Task: estimate the G₀W₀@r2SCAN + r2SCAN relaxation energies result for the point defect As_Ba in tetragonal perovskite barium titanate (remark: the perfect host is probably unstable at 0 K; a charge may not be stable; the carriers may be the host's own; the host's gap is unsure; not converged with the cell's size; not checked against measurements).
Answer: (+3/+2) charge transition level above the VBM -0.03 eV